Mo monomer at an A step (square microfacet) on Cu(111)
functional: r2SCAN+rVV10
remark: the adatom is metastable, as it's lower once it enters or rearranges the surface
energy at the lower step edge relative to the terrace: -0.782 eV

Si (space group No. 227), ordered alloy with Sn substituting for 1 of 32 Si atoms, Si$_{31}$Sn (I$\bar{4}$3m), uncharged cell, stretched in the [111] direction with all other strains free to relax
functional: r2SCAN
transverse strain perpendicular to the loading direction and to [1$\bar{1}$0] at 1% tensile strain: -0.2 %
transverse strain perpendicular to the loading direction and to [1$\bar{1}$0] at 2.5% tensile strain: -0.4 %
transverse strain perpendicular to the loading direction and to [1$\bar{1}$0] at 5% tensile strain: -0.7 %
transverse strain perpendicular to the loading direction and to [1$\bar{1}$0] at 7.5% tensile strain: -1.0 %
transverse strain perpendicular to the loading direction and to [1$\bar{1}$0] at 10% tensile strain: -1.2 %
transverse strain perpendicular to the loading direction and to [1$\bar{1}$0] at 12.5% tensile strain: -1.4 %

L21 Cu$_2$ZrAl
functional: RPBE
remark: not checked against measurements
total Fermi surface area, summed over both spins: 24.2 Å⁻²
average Fermi velocity: 6.89 ×10⁵ m/s
density of states at the Fermi level: 0.342 states/(eV atom)

otherwise H-covered AlN(0001), reaction NH2* + H* → NH3(g) (recombinative desorption) at two neighbouring top atoms (Al-NH2 and Al-H), H on three top atoms in four, 1.00 nm² cell
functional: RPBE//r2SCAN+rVV10
remark: not checked against measurements; the path was followed in a higher electronic state; the surface rearranged as it relaxed
reaction energy (to the adsorbed products, before desorption): 1.71 eV
gaseous product desorption energy: 1.60 eV